DFT results

InGaZnO$_{4}$ (amorphous, quench rate = 270 K/ps), Ga atom (bonded to 4 O; 3.97 Å from the defect) (the lower in coupling of 2 such) at interstitial H (charge -1; as H on metal; nearest metals Zn at 1.6 Å, In at 1.8 Å, Ga at 2.5 Å, Zn at 3.0 Å and In at 3.2 Å)
functional: HSE06 on r2SCAN geometries
remark: such values missed their lab check; a learned potential made the glass; usually not the lowest form at this charge
gallium-71 quadrupolar coupling C_Q: -17.7 MHz

a-InGaO (In:Ga = 1:1), Ga atom (neighbours O at 1.79, 1.83, 1.92, 1.99 and 2.12 Å; nearest metal Ga at 2.88 Å; 2.44 Å from the defect) at interstitial H (charge +1; as a hydroxyl; nearest metals Ga at 2.4 Å, In at 2.6 Å, Ga at 2.9 Å, In at 3.0 Å and In at 3.2 Å)
functional: r2SCAN
remark: such values missed their lab check; a learned potential made the glass
gallium-71 quadrupolar coupling C_Q: -29.8 MHz
EFG tensor asymmetry: 0.18

Ga$_{2}$O$_{3}$ in the amorphous state, Ga atom (bonded to 5 O; 2.16 Å from the defect) at an O vacancy (charge +2; the missing O was bonded to 3 Ga; nearest metals Ga at 2.2 Å, Ga at 2.3 Å, Ga at 2.7 Å, Ga at 3.3 Å and Ga at 3.8 Å)
functional: HSE06 on r2SCAN geometries
remark: such values missed their lab check; a learned potential made the glass; the sign means little, as η is near 1
gallium-71 quadrupolar coupling C_Q: 6.6 MHz

a-GaZnO (Ga:Zn = 1:1), Ga atom (bonded to 4 O at 1.85 to 1.94 Å), defect-free, melt-quenched sample 1
functional: HSE06 on r2SCAN geometries
remark: such values missed their lab check; a learned potential made the glass
gallium-71 quadrupolar coupling C_Q: 21.1 MHz